α-quartz GeO2, diffusion of the C_O-V_O complex, path: the lowest for long-range travel, charge 0 by DFT-HSE06 (remark: a rival form or path lies close; the supercell may bias an open shell's anisotropy; not checked against measurements) → ∂Em/∂ε_biax in the (001) plane, tensile strain positive 22 meV/%, minimum strain derivative of the migration barrier over orientations, uniaxial stress along [100] (tensile strain positive) 0 meV/%, upper limit over orientations of the slope of hopping barrier versus tensile strain, uniaxial loading along [100] 17 meV/%
T-phase (P4mm) PbZr0.5Ti0.5O3 (001) layer between two grounded Rh (001) contacts, 16 cation planes thick, ending in (Zr,Ti)O2 below and PbO above, ordered alloy, fcc Rh strained to fit the film, single domain, polarized away from the top interface by RPBE on r²SCAN+rVV10 geometries (remark: the same calculation in HSE06 missed its lab check; the electrode is strained by up to 6.0%; an interface reacted) → electron Schottky barrier height with polarization pointing away from the interface 1.05 eV, n-type Schottky barrier with polarisation pointing towards the interface 0.62 eV, EF − EV at the interface that the polarisation points away from 1.44 eV, hole SBH at the interface on the head side of the polarization vector 1.87 eV
reaction MoO2(acac)2* → MoO(acac)2* + O* on Mo(110) precovered with 5.7 CH3 per nm², 1.75 nm² cell, acac: acetylacetonate by rev-vdW-DF2 (remark: this method missed its lab check on clean surfaces' barriers; no saddle, and the path may rise further) → E_max(proposed path) − E(adsorbed reactant) 0.28 eV, highest energy on the proposed pathway, relative to the vapour-phase reactant -3.59 eV
Zn2SiO4 in the amorphous state, reaction Si-O + H2 → Si-H + H-O of one molecule with one Si-O bond, minimum from a search over such bonds by r²SCAN on r²SCAN+rVV10 geometries (remark: the same calculation in r2SCAN+rVV10 missed its lab check on reaction energies; a learned potential made the glass; the search is unsure in glasses with a metal; reducing the cations instead may be far more favourable) → energy of reaction from the separated gas molecule and glass, negative when energetically favored 0.34 eV
Si0.5Ge0.5(100)-(2×1) slab with every dimer atom bonded to a single F, etch step (*Si)SiF3 + F(g) → *Si• + SiF4(g) (F• breaking the last Si-Si back bond; once the site has reacted with 2 F2), site where one silicon atom initially binds three fluorine atoms at 1.56, 1.58 and 1.59 Å and a second silicon at 2.34 Å, in-plane cell area 1.22 nm² by rev-vdW-DF2//r²SCAN+rVV10 (remark: not checked against measurements; one random arrangement of the alloy) → reaction energy ΔE = E(separated products) − E(separated reactants) -4.45 eV
bare rutile TiO2(110), surface Ti atom (bonded to H and 5 O; 1.0 Å below the adsorbate-free surface's top heavy atom) beside the adsorbed product of the step H2 → H* + H* (H2 dissociates at a bond to H), coverage 0.87 per nm² by r²SCAN+rVV10 (remark: the product may have lower forms) → length of the Ti–H bond 1.71 Å, min. Ti-O bond distance 1.94 Å, max. Ti-O bond distance 2.22 Å
hydroxylated hexagonal (wurtzite) ZnO(10-10) with terminal OH at 3.0, bridging OH at 3.0 and H2O at 3.0 per nm², C atom (in C2H5S; bonded to 3 H and C) of reacted EtSH (split into C2H5S (on Zn) and H2O (with OH from the slab, with no bond to the surface)), adsorbate coverage of 0.75 per nm² by HSE06 ΔSCF on r²SCAN+rVV10 geometries (remark: its lab check passed, but had no case like this; other products may be lower) → C 1s binding energy (referenced to the vacuum level of the adsorbate-free surface, calibrated to one measured line) 289.31 eV
bare bixbyite Y2O3(111), ligand transfer O* + SiF4 → O-SiF3* + F*, which hands F to a top Y atom (originally bonded to 5 O), 1.94 nm² cell by ωB97M-V//r²SCAN+rVV10 (remark: not checked against measurements; the barrier may be largely the molecule's release from another site; the ligand ends on another atom) → intrinsic barrier from the adsorbed state 0.33 eV, saddle-point energy relative to the separated reactants -2.18 eV, Ea,rev 0.76 eV